Relaxed structures from a DFT study of Si on Ga's site at the P core of the 90° Shockley partial in GaP (F-43m)

They can include metastable forms and reference structures, such as a clean host or a free molecule. Learned potentials proposed many of the starting structures, and made any amorphous part.

The defect in the dipole's cell (Ga287P288Si, charge -1), relaxed in r2SCAN:
576
Lattice="18.8726 -18.9398 0.0166 21.1277 18.9398 -0.0294 0 0 15.4207" pbc="T T T"
P 19.543 -6.715 0.004
P 26.148 -6.723 0.003
Ga 28.361 -5.979 0.017
Ga 8.27 -5.879 0.006
Ga 21.772 -5.917 0.004
P 21.894 -3.554 0.006
P 28.419 -3.632 0.032
P 8.183 -3.518 0.004
Ga 17.502 -2.763 0.001
Ga 24.121 -2.751 0.007
P 17.835 -0.413 0.003
P 24.407 -0.394 -0.003
Ga 7.596 0.393 0.041
Ga 20.065 0.4 -0.007
Ga 26.635 0.415 0
P 20.326 2.756 0.001
P 27 2.754 0.021
P 13.811 2.886 -0.009
Ga 16.003 3.603 0
Ga 22.561 3.563 0.007
P 29.397 5.85 0.019
P 16.073 5.945 0.002
P 22.676 5.924 -0.001
Ga 31.656 6.641 -0.012
Ga 18.277 6.718 -0.004
Ga 24.912 6.714 0.007
P 18.298 9.07 -0.007
P 24.952 9.078 -0.007
Ga 13.881 9.805 0.022
Ga 20.506 9.868 -0.014
Ga 27.191 9.866 0
P 27.169 12.235 -0.017
Ga 16.034 12.975 -0.017
Ga 30.593 -2.82 0.103
P 3.302 -0.399 0.055
Ga 29.304 3.463 0.092
P 13.857 12.143 0.06
P 30.918 -0.499 0.175
Ga 13.392 0.585 0.233
Ga 11.166 0.584 1.292
P 11.779 -3.433 1.783
Ga 37.711 0.384 1.834
P 10.55 2.83 1.821
P 16.292 -16.189 1.904
Ga 18.513 -15.384 1.918
P 18.413 -13.023 1.923
P 25.039 -12.977 1.908
Ga 13.897 -12.272 1.93
Ga 20.633 -12.231 1.925
P 13.904 -9.881 1.924
P 20.607 -9.869 1.927
P 27.221 -9.851 1.912
Ga 16.149 -9.079 1.931
Ga 22.821 -9.07 1.929
Ga 29.444 -9.125 1.924
Ga 9.441 -9.041 1.938
P 29.439 -6.792 1.93
P 16.196 -6.704 1.937
P 22.855 -6.713 1.931
P 9.455 -6.64 1.927
Ga 18.444 -5.92 1.935
Ga 25.071 -5.935 1.93
Ga 11.715 -5.822 1.866
P 18.573 -3.555 1.943
P 25.161 -3.575 1.933
P 4.832 -3.527 1.935
Ga 20.821 -2.752 1.938
Ga 27.371 -2.808 1.941
Ga 33.765 -2.774 1.937
Ga 14.131 -2.702 1.903
P 27.63 -0.45 1.911
P 33.273 -0.505 1.919
P 21.103 -0.396 1.943
Ga 23.342 0.417 1.931
P 4.069 2.766 1.911
P 17.039 2.753 1.929
P 23.659 2.768 1.941
Ga 32.814 3.389 1.922
Ga 6.239 3.615 1.883
Ga 19.251 3.551 1.934
Ga 12.712 3.671 1.896
P 32.781 5.809 1.91
P 19.359 5.912 1.924
P 26.033 5.919 1.939
P 12.76 5.999 1.921
Ga 8.367 6.749 1.87
Ga 14.978 6.712 1.93
Ga 21.576 6.716 1.928
P 14.988 9.052 1.941
P 21.614 9.079 1.917
P 28.332 9.063 1.927
Ga 17.188 9.849 1.916
Ga 23.838 9.879 1.919
P 17.151 12.201 1.906
P 23.815 12.243 1.906
Ga 19.345 13.009 1.899
Ga 26.044 13.048 1.911
P 19.235 15.365 1.876
Ga 21.424 16.171 1.879
P 21.088 18.529 1.863
Ga 31.619 -5.974 1.989
Ga 7.064 -2.682 1.969
P 14.641 -0.386 1.979
Ga 4.453 0.409 1.965
Ga 16.84 0.389 1.959
P 30.465 2.629 2.011
Ga 25.926 3.554 1.965
Ga 28.298 6.67 1.959
P 31.594 -3.627 2.057
P 6.739 -0.327 2.09
Ga 29.871 0.307 2.129
P 11.319 -0.351 3.519
Ga 34.506 0.366 3.673
P 19.636 -16.177 3.845
P 15.073 -13.023 3.85
Ga 23.945 -12.226 3.85
Ga 26.118 -9.104 3.845
Ga 12.793 -9.033 3.845
P 12.818 -6.638 3.828
P 28.347 -3.755 3.844
P 34.862 -3.623 3.833
Ga 3.639 -2.76 3.847
Ga 10.762 -2.645 3.763
P 3.297 -0.402 3.841
P 36.748 -0.413 3.804
Ga 1.062 0.401 3.809
Ga 26.604 0.382 3.809
P 34.074 2.717 3.822
P 13.738 2.764 3.813
P 7.278 2.892 3.832
Ga 15.946 3.538 3.849
Ga 36.294 3.552 3.809
Ga 9.475 3.663 3.765
P 9.465 6.003 3.792
Ga 18.254 6.692 3.847
Ga 31.675 6.665 3.84
Ga 11.67 6.753 3.846
P 18.287 9.049 3.838
P 24.973 9.101 3.847
Ga 20.494 9.858 3.84
Ga 27.218 9.904 3.847
P 20.462 12.217 3.825
P 27.223 12.292 3.835
Ga 16.056 12.972 3.839
Ga 22.672 13.018 3.827
P 22.559 15.376 3.81
Ga 18.147 16.167 3.812
Ga 21.844 -15.379 3.855
P 21.74 -13.021 3.853
Ga 17.302 -12.228 3.852
P 10.559 -9.874 3.862
P 17.28 -9.864 3.854
P 23.909 -9.873 3.853
Ga 19.51 -9.075 3.856
P 26.123 -6.765 3.855
P 19.553 -6.712 3.859
Ga 28.342 -6.072 3.855
Ga 15.086 -5.878 3.863
Ga 21.778 -5.914 3.859
Ga 8.343 -5.774 3.861
P 21.9 -3.554 3.863
P 15.186 -3.507 3.876
P 8.364 -3.36 3.865
Ga 24.125 -2.761 3.862
Ga 17.479 -2.744 3.873
P 17.823 -0.395 3.931
P 24.39 -0.404 3.863
Ga 13.529 0.384 3.888
Ga 20.072 0.402 3.903
P 27.062 2.719 3.882
P 20.335 2.759 3.866
Ga 29.403 3.438 3.947
Ga 22.571 3.565 3.869
P 29.424 5.84 3.898
P 16.044 5.898 3.853
P 22.687 5.931 3.856
Ga 24.926 6.729 3.861
P 11.666 9.089 3.851
Ga 13.882 9.829 3.859
P 13.865 12.17 3.871
Ga 30.478 -2.903 4.013
Ga 7.731 0.586 4.09
P 29.928 -0.603 4.509
Ga 9.948 0.58 5.158
P 27.891 -0.582 5.532
P 33.53 -0.45 5.623
Ga 33.769 -2.819 5.739
Ga 37.83 0.411 5.712
P 10.516 2.828 5.677
Ga 12.718 3.581 5.747
Ga 8.37 6.741 5.735
P 17.168 12.17 5.749
P 19.264 15.36 5.736
Ga 21.452 16.175 5.746
P 21.189 18.542 5.743
P 16.313 -16.175 5.773
Ga 18.531 -15.376 5.781
P 18.424 -13.014 5.783
P 25.036 -12.975 5.791
Ga 13.949 -12.217 5.777
Ga 20.642 -12.226 5.785
P 20.612 -9.864 5.785
P 27.223 -9.852 5.774
P 13.93 -9.842 5.77
Ga 16.172 -9.06 5.781
Ga 22.827 -9.068 5.78
Ga 29.438 -9.103 5.798
Ga 9.442 -9.033 5.788
P 29.44 -6.765 5.804
P 16.216 -6.695 5.779
P 22.86 -6.712 5.787
P 9.453 -6.637 5.788
Ga 31.653 -6.031 5.825
Ga 18.462 -5.913 5.787
Ga 25.078 -5.945 5.785
Ga 11.711 -5.821 5.774
P 18.597 -3.552 5.789
P 25.167 -3.59 5.79
P 4.806 -3.549 5.771
P 11.765 -3.429 5.774
Ga 27.383 -2.884 5.758
Ga 7.025 -2.696 5.772
Ga 14.088 -2.68 5.824
Ga 20.847 -2.75 5.798
P 6.481 -0.381 5.844
P 21.178 -0.398 5.816
Ga 4.29 0.4 5.806
Ga 16.678 0.399 5.846
Ga 23.42 0.416 5.818
P 4.057 2.77 5.774
P 17.013 2.753 5.785
P 23.682 2.772 5.795
Ga 19.236 3.547 5.783
Ga 32.943 3.534 5.769
Ga 6.237 3.615 5.781
Ga 25.95 3.55 5.785
P 12.747 5.938 5.761
P 19.35 5.91 5.777
P 26.042 5.92 5.787
P 32.846 5.906 5.766
Ga 14.958 6.696 5.775
Ga 21.569 6.714 5.776
Ga 28.3 6.693 5.799
P 14.979 9.044 5.779
P 21.609 9.076 5.768
P 28.331 9.079 5.779
Ga 17.189 9.824 5.765
Ga 23.832 9.874 5.768
P 23.805 12.235 5.756
Ga 19.358 13.001 5.755
Ga 26.033 13.032 5.755
P 31.634 -3.692 5.871
P 14.384 -0.328 5.946
P 30.703 2.69 5.879
Ga 31.371 0.391 6.07
P 9.793 -0.373 7.366
Ga 34.593 0.367 7.515
P 34.876 -3.667 7.641
Ga 10.406 -2.667 7.611
P 36.793 -0.424 7.638
Ga 9.489 3.632 7.621
P 19.641 -16.173 7.716
Ga 21.844 -15.373 7.718
P 15.075 -13.013 7.71
P 21.749 -13.008 7.715
Ga 17.307 -12.22 7.713
Ga 23.946 -12.181 7.708
P 10.562 -9.858 7.719
P 17.283 -9.853 7.713
P 23.927 -9.829 7.71
Ga 12.806 -9.051 7.701
Ga 19.515 -9.065 7.715
Ga 26.143 -9.057 7.702
P 12.848 -6.673 7.683
P 19.562 -6.7 7.719
P 26.175 -6.701 7.715
Ga 8.269 -5.877 7.717
Ga 15.108 -5.9 7.709
Ga 21.794 -5.904 7.719
Ga 28.393 -5.942 7.73
P 28.465 -3.572 7.73
P 8.18 -3.515 7.715
P 15.237 -3.54 7.707
P 21.935 -3.539 7.725
Ga 3.668 -2.752 7.716
Ga 17.509 -2.755 7.718
Ga 24.176 -2.741 7.724
P 17.844 -0.406 7.72
P 24.629 -0.398 7.68
Ga 1.089 0.405 7.733
Ga 20.078 0.404 7.715
Ga 26.977 0.387 7.665
P 27.129 2.744 7.687
P 34.089 2.707 7.691
P 7.327 2.78 7.688
P 20.328 2.762 7.711
P 13.806 2.886 7.7
Ga 15.996 3.608 7.709
Ga 22.564 3.568 7.707
Ga 36.311 3.561 7.683
P 16.068 5.949 7.706
P 22.676 5.929 7.706
P 29.438 5.865 7.721
P 9.458 5.976 7.659
Ga 11.668 6.723 7.687
Ga 18.274 6.719 7.703
Ga 24.914 6.718 7.703
Ga 31.683 6.688 7.692
P 11.666 9.064 7.7
P 18.299 9.068 7.697
P 24.952 9.082 7.698
Ga 13.884 9.802 7.711
Ga 20.505 9.868 7.696
Ga 27.191 9.871 7.702
P 13.872 12.141 7.729
P 20.473 12.225 7.686
P 27.167 12.239 7.69
Ga 16.069 12.93 7.67
Ga 22.685 13.023 7.688
P 22.582 15.381 7.679
Ga 18.156 16.146 7.659
P 3.325 -0.397 7.779
Ga 7.589 0.394 7.751
Ga 29.438 3.472 7.755
Ga 30.7 -2.904 7.862
Ga 13.384 0.586 7.944
P 31.363 -0.614 8.295
Ga 11.159 0.584 9.002
P 33.393 -0.644 9.255
P 11.777 -3.431 9.495
P 10.547 2.83 9.531
P 16.313 -16.179 9.639
Ga 18.532 -15.372 9.645
P 18.423 -13.012 9.642
P 25.041 -12.972 9.622
Ga 13.915 -12.253 9.638
Ga 20.644 -12.22 9.642
P 13.913 -9.867 9.636
P 20.621 -9.856 9.641
P 27.221 -9.844 9.627
Ga 16.158 -9.069 9.643
Ga 22.837 -9.054 9.642
Ga 29.437 -9.114 9.643
P 16.205 -6.696 9.649
P 22.883 -6.693 9.645
P 9.454 -6.635 9.641
Ga 18.455 -5.911 9.646
Ga 25.105 -5.906 9.645
Ga 11.715 -5.819 9.579
Ga 33.808 -2.961 9.578
Ga 14.129 -2.7 9.613
Ga 20.844 -2.743 9.645
P 21.177 -0.39 9.633
Ga 23.455 0.409 9.599
Ga 37.767 0.403 9.594
P 4.071 2.768 9.628
P 17.036 2.759 9.636
P 23.684 2.768 9.62
Ga 32.852 3.443 9.617
Ga 25.95 3.545 9.61
Ga 6.24 3.618 9.597
Ga 19.248 3.558 9.639
Ga 12.709 3.67 9.606
P 32.799 5.843 9.615
P 19.355 5.919 9.634
P 26.042 5.915 9.621
P 12.759 5.997 9.63
Ga 14.977 6.71 9.635
Ga 21.574 6.72 9.633
Ga 28.3 6.685 9.643
Ga 8.367 6.754 9.584
P 14.988 9.049 9.64
P 21.612 9.082 9.627
P 28.332 9.073 9.629
Ga 17.192 9.833 9.626
Ga 23.837 9.879 9.626
P 17.162 12.18 9.613
P 23.814 12.243 9.62
Ga 19.354 12.997 9.613
Ga 26.044 13.047 9.623
P 19.249 15.355 9.596
Ga 21.437 16.169 9.602
P 21.121 18.53 9.608
Ga 9.441 -9.033 9.652
P 29.438 -6.773 9.656
Ga 31.658 -6.094 9.7
P 4.832 -3.528 9.651
P 18.591 -3.546 9.653
P 25.233 -3.541 9.654
Ga 27.461 -2.767 9.673
Ga 7.064 -2.683 9.684
P 14.636 -0.384 9.687
P 27.904 -0.417 9.707
Ga 4.459 0.411 9.693
Ga 16.833 0.395 9.664
P 31.655 -3.771 9.78
P 6.743 -0.327 9.808
P 30.512 2.705 9.75
Ga 30.171 0.381 10.013
P 11.317 -0.351 11.229
Ga 34.307 0.312 11.35
P 12.816 -6.644 11.539
P 34.863 -3.662 11.541
Ga 10.761 -2.645 11.475
P 36.607 -0.434 11.454
Ga 26.696 0.433 11.535
P 34.017 2.667 11.522
P 13.739 2.764 11.522
P 7.28 2.89 11.544
Ga 36.268 3.523 11.531
Ga 9.476 3.659 11.476
P 9.464 5.999 11.502
P 24.974 9.095 11.549
P 20.459 12.216 11.546
P 27.223 12.291 11.545
Ga 16.064 12.932 11.547
Ga 22.671 13.013 11.544
P 22.557 15.372 11.534
Ga 18.136 16.153 11.516
P 19.646 -16.174 11.569
Ga 21.852 -15.372 11.573
P 15.047 -13.049 11.563
P 21.748 -13.011 11.568
Ga 17.286 -12.242 11.568
Ga 23.953 -12.21 11.563
P 10.555 -9.884 11.574
P 17.273 -9.874 11.566
P 23.926 -9.85 11.567
Ga 19.507 -9.077 11.567
Ga 26.137 -9.069 11.561
Ga 12.788 -9.041 11.558
P 19.559 -6.712 11.568
P 26.163 -6.714 11.574
Ga 28.382 -5.979 11.59
Ga 15.083 -5.881 11.573
Ga 21.787 -5.907 11.568
Ga 8.342 -5.775 11.575
P 28.444 -3.618 11.607
P 15.185 -3.509 11.583
P 21.924 -3.544 11.569
P 8.364 -3.361 11.578
Ga 3.638 -2.762 11.567
Ga 17.478 -2.743 11.575
Ga 24.156 -2.744 11.571
P 3.297 -0.403 11.569
P 17.829 -0.394 11.623
P 24.465 -0.388 11.561
Ga 1.063 0.401 11.554
Ga 13.527 0.385 11.596
Ga 20.083 0.402 11.576
P 20.34 2.76 11.561
P 27.017 2.771 11.569
Ga 15.947 3.542 11.558
Ga 29.309 3.5 11.634
Ga 22.578 3.563 11.554
P 16.042 5.902 11.564
P 22.688 5.928 11.555
P 29.4 5.876 11.597
Ga 11.669 6.745 11.555
Ga 18.253 6.694 11.562
Ga 24.927 6.722 11.553
Ga 31.663 6.654 11.552
P 11.665 9.079 11.56
P 18.283 9.052 11.559
Ga 13.891 9.788 11.578
Ga 20.493 9.856 11.555
Ga 27.216 9.903 11.555
P 13.88 12.116 11.604
Ga 30.656 -2.948 11.741
Ga 7.735 0.584 11.805
P 31.114 -0.609 12.116
Ga 9.951 0.579 12.871
P 33.201 -0.579 13.194
Ga 33.734 -2.898 13.445
Ga 37.685 0.383 13.419
P 10.52 2.827 13.387
Ga 8.367 6.736 13.444
P 21.094 18.538 13.442
P 16.285 -16.192 13.483
Ga 18.513 -15.388 13.492
P 18.411 -13.025 13.495
P 25.036 -12.977 13.502
Ga 13.883 -12.293 13.489
Ga 20.634 -12.229 13.495
P 13.896 -9.897 13.48
P 20.611 -9.864 13.495
P 27.217 -9.86 13.485
Ga 16.145 -9.093 13.49
Ga 22.828 -9.059 13.491
Ga 29.43 -9.12 13.503
Ga 9.439 -9.042 13.501
P 29.429 -6.787 13.517
P 16.2 -6.719 13.487
P 22.869 -6.698 13.497
P 9.453 -6.644 13.5
Ga 18.448 -5.927 13.492
Ga 25.089 -5.91 13.499
Ga 11.71 -5.825 13.485
P 4.808 -3.555 13.484
P 18.585 -3.563 13.49
P 25.198 -3.543 13.506
P 11.765 -3.433 13.483
Ga 20.833 -2.757 13.492
Ga 27.426 -2.789 13.532
Ga 7.026 -2.698 13.485
Ga 14.088 -2.682 13.532
P 21.148 -0.402 13.495
P 27.725 -0.394 13.489
Ga 4.298 0.399 13.522
Ga 16.683 0.399 13.545
Ga 23.375 0.421 13.482
P 4.063 2.768 13.487
P 17.018 2.753 13.492
P 23.656 2.774 13.494
Ga 32.788 3.345 13.479
Ga 19.244 3.543 13.487
Ga 6.241 3.614 13.492
Ga 12.722 3.578 13.457
Ga 25.909 3.571 13.504
P 32.759 5.775 13.471
P 12.75 5.933 13.47
P 19.353 5.908 13.487
P 26.026 5.932 13.494
Ga 14.962 6.691 13.495
Ga 21.575 6.707 13.484
Ga 28.281 6.702 13.515
P 14.98 9.037 13.51
P 21.61 9.07 13.479
P 28.325 9.082 13.491
Ga 17.184 9.833 13.488
Ga 23.835 9.864 13.478
P 17.151 12.185 13.486
P 23.806 12.227 13.468
Ga 19.344 13.006 13.471
Ga 26.033 13.027 13.467
P 19.235 15.367 13.456
Ga 21.427 16.177 13.458
Ga 31.648 -6.106 13.558
P 31.625 -3.795 13.644
P 6.486 -0.383 13.559
P 30.38 2.557 13.575
P 14.387 -0.329 13.652
Si 29.89 0.273 13.784
P 9.8 -0.374 15.078
Ga 10.409 -2.668 15.321
P 36.585 -0.433 15.32
Ga 9.492 3.63 15.331
P 19.635 -16.18 15.417
Ga 21.838 -15.379 15.423
P 15.037 -13.053 15.418
P 21.742 -13.016 15.422
Ga 17.276 -12.245 15.42
Ga 23.938 -12.19 15.417
P 10.551 -9.892 15.427
P 17.263 -9.875 15.421
P 23.915 -9.841 15.42
Ga 12.792 -9.073 15.41
Ga 19.498 -9.081 15.422
Ga 26.129 -9.073 15.411
P 12.841 -6.69 15.39
Ga 15.1 -5.912 15.416
P 34.812 -3.613 15.41
P 15.232 -3.549 15.415
Ga 3.661 -2.753 15.421
Ga 34.256 0.282 15.4
Ga 1.054 0.396 15.416
P 33.997 2.653 15.39
P 7.332 2.778 15.398
Ga 36.243 3.514 15.379
P 9.459 5.972 15.367
Ga 11.67 6.716 15.395
P 11.667 9.054 15.404
P 20.468 12.226 15.397
Ga 22.681 13.022 15.395
P 22.574 15.381 15.382
Ga 18.104 16.16 15.374
